Calculated properties

Q: What does PBEsol give for Ti-site-substituted SrTiO3 in the perovskite structure (7 Hf per 8 f.u.) (single SQS, relaxed to zero stress) (remark: not checked against measurements)?
A: The energy measured from the phase-separated perovskites 0.125 SrTiO3 + 0.875 SrHfO3 is 37.9 meV per formula unit.